DFT results

PBE gives a (11-20) slab of C3NZr4 (R-3m) (6.6 Å thick film) a WF of 3.03 eV.

PBE gives a (010) slab of CoNi2Pd (C2/m) (6.5 Å thick film) a WF of 4.47 eV.

PBEsol gives the (10-10) surface of FePd (P63/mmc) (4.6 Å film) a WF of 4.90 eV.

PBEsol gives a (11-20) slab of CoPd (P-6m2) (6.6 Å thick film) a WF of 4.69 eV.

r2SCAN+rVV10 gives the (11-20) surface of Ge2SiC (P3m1) (5.3 Å film) a WF of 5.24 eV.

PW91 predicts that a thin (100)-oriented layer of GaSn (thickness ~11 Å, Pb replacing the outermost Sn atoms) has a WF of 3.93 eV.

PBEsol gives a (100) slab of BaPtSi3 (I4mm) (4.4 Å thick film) a WF of 3.62 eV.

PBEsol predicts that a (100) slab of Ag2Si2Sr (I4/mmm) (8.6 Å thick film) has a WF of 3.62 eV.

PBEsol predicts that the (10-10) surface of Ti2Ga (P63/mmc) (3.9 Å film) has a WF of 4.02 eV.

WC predicts that a (001) slab of IrSi2Ti (P21/m) (12.0 Å thick film) has a WF of 4.92 eV.

r2SCAN predicts that a thin (11-20)-oriented layer of CuNi (~7 Å thick ({110} of the parent cubic lattice), outermost Cu replaced by Pt) has a WF of 4.83 eV.

PBE gives a (110) slab of B2 CoFe (Pm-3m) (4.0 Å thick film) a WF of 4.71 eV.